First-principles data

According to DFT-PBEsol, a Pt-on-Pd substitution (Pt_Pd) in Sr₂Pd₂Ag intermetallic (P4/mbm) (1 of 12 replaced) has a D(E) averaged from about 0.4 eV below to about 0.4 eV above EF of 0.445 states/eV per atom.

According to DFT-PBEsol, a neutral native N interstitial (Nᵢ) in ScIn₆GaN₈ (scandium indium gallium nitride) (C2/m) (supercell size: 32 atoms, reference: pure elements) has a defect formation energy of 2.18 eV.

According to r2SCAN+rVV10, a neutral Pt-on-Se antisite defect (Pt_Se) (site 1 of 4) in VPt₃Se₈ (vanadium platinum selenide) (P2/m) (supercell size: 24 atoms, reference: pure elements) (remark: doubtful: it includes the strain energy of another functional's geometry) has a defect formation energy of 1.47 eV.

According to DFT-HSE06, YGaN₂ (yttrium gallium nitride) (P3₁21) has a calculated bandgap energy of 4.04 eV.

According to DFT-r2SCAN, a (112̄0) slab of InSbTe₂ (R3m) (6.4 Å slab) has a calculated bandgap energy of 0.53 eV.

At the mBEEF level, a Cd-on-Ca substitution (Cd_Ca) (6-fold site) in Ca₅Ir₃O₁₂ (calcium iridium oxide) (P6̄2m) (1 of 10 replaced) shows a D(E) averaged from about 0.4 eV below to about 0.4 eV above EF of 0.545 states/eV per atom.

At the DFT-r2SCAN level, TiWMoCo₅ intermetallic (Amm2) shows a D(E) averaged from about 0.4 eV below to about 0.4 eV above EF of 0.931 states/eV per atom, a spin polarization near the Fermi level of -5.19 % and a highest spin magnetic moment among all atomic sites of 1.316 μB.

According to DFT-r2SCAN, La₃Pd₂Sn₄ intermetallic (C2/m) has a D(E) averaged from about 0.4 eV below to about 0.4 eV above EF of 0.531 states/eV per atom.